Calculated properties

Formula & Symmetry & Method & ΔH_f [eV/atom] \\
\hline
In2GaAlAs4 & Cm, #8 & PET-OMAD-S (machine-learned potential) & -0.27 \\